| Formula | Case | Functional | Remark | Lowest unoccupied level of the slab (after the step, with any gaseous product gone, relative to vacuum) [eV] |
|---|---|---|---|---|
| Si(110) surface with each topmost Si atom bonded to one H atom | etch step (*Si)(*SiH)SiF2 → the surface without it + SiF2(g) (SiF2 leaving; once the site has reacted with 1 HF), computational cell spanning 1.25 nm² in the surface plane | r2SCAN+rVV10 | its k-points omit Γ, so the gap may be too wide | -3.47 |